DFT results

At the r2SCAN level, interstitial Li in Ta [P42/mnm] shows a q_Bader(Li) of 0.76 e, a local magnetic moment on Li of 0 μ_B, a defect relaxation volume of 10.5 Å³ and a shortest lithium-tantalum distance of 2.25 Å.

At the r2SCAN+rVV10 level, one Li atom on free-standing monolayer 1H-MoS2 with one S vacancy in the upper face, at 6% biaxial tension (where it lands from below) shows a QTAIM charge of Li of 0.91 e, a Hirshfeld atomic spin moment, Li of 0.01 μ_B, a net spin moment of 1 μ_B, a r_min(Li–S) of 2.42 Å and a r_min(Li–Mo) of 2.88 Å.